First-principles data

[r2SCAN] Sc4In3N7 (space group I4/mmm), -0.5% biaxial strain in the (001) plane: conduction-band effective mass = 0.34 m0
[PBEsol] tetragonal Mg₂AgAlTe₄ (space group I-42m, no. 121), (100) in-plane biaxial strain of -1.5%, no out-of-plane cell relaxation: conduction-band effective mass = 0.14 m0
[r2SCAN] YSc2Al3N6 (space group Cm): conduction-band effective mass = 0.37 m0
[HSE06] LiCd2GaTe4 (space group I-4): conduction-band effective mass = 0.15 m0